Computed values

When TaV3Se10 (space group Pm, monoclinic) is calculated with HSE06+D3, the mixing energy relative to V2Se5 and Ta2Se5 in the Pmmn structure is 3.976 meV/atom.